Zn2RhTa [P4mm] | DFT (r2SCAN) | in-plane ρλ product 26.90 10⁻¹⁶ Ω m² | ρ0λ along c 43.09 10⁻¹⁶ Ω m²
WO2 [Fm-3m], +0.5% biaxial strain in the (001) plane | DFT (r2SCAN) | in-plane ρλ product 5.846 10⁻¹⁶ Ω m² | ρ0λ along c 5.120 10⁻¹⁶ Ω m² | strain energy per atom -0.013 meV per atom | mean biaxial stress (tension positive) 0.235 GPa
WTiGeSi3 [P4mm] | DFT (PBEsol) | in-plane ρλ product 12.44 10⁻¹⁶ Ω m² | ρ0λ along c 20.46 10⁻¹⁶ Ω m² | ν_VRH 0.196 | vL (polycrystal) 6.835 km s⁻¹ | transverse acoustic velocity vT in polycrystalline form 4.205 km s⁻¹ | ΘD (elastic) 573.3 K
Ru2Ni [I4/mmm] | DFT (r2SCAN) | in-plane ρλ product 4.238 10⁻¹⁶ Ω m² | ρ0λ along c 8.026 10⁻¹⁶ Ω m²
IrPt [I41/amd] | DFT (PBEsol) | in-plane ρλ product 4.726 10⁻¹⁶ Ω m² | ρ0λ along c 7.856 10⁻¹⁶ Ω m²
GaNi3 [I4/mmm] | SG4 | in-plane ρλ product 10.25 10⁻¹⁶ Ω m² | ρ0λ along c 6.107 10⁻¹⁶ Ω m²
Si2CGe [P3m1], (0001) in-plane biaxial strain of +2.4% | AM05 | in-plane ρλ product 19.25 10⁻¹⁶ Ω m² | ρ0λ along c 66.62 10⁻¹⁶ Ω m² | strain energy per atom 9.242 meV per atom | mean biaxial stress (tension positive) 4.290 GPa
Cu2Rh [I4/mmm] | DFT (PBEsol) | in-plane ρλ product 5.524 10⁻¹⁶ Ω m² | ρ0λ along c 12.58 10⁻¹⁶ Ω m²